Simulation summary

the aqueous equilibrium [Co(H2O)6]³⁺ + HPO4²⁻ ⇌ [Co(HPO4)(H2O)5]⁺ + H2O, ligand, in any protonation state: phosphate by LC-ωPBE-D3(BJ)/SMD//B3LYP-D4 with no outer waters (remark: the same calculation in ωB97M-V/SMD missed its lab check; the method's mean absolute error on like measurements is 8.8 log units) => log10 of the binding constant at 25 °C 27.1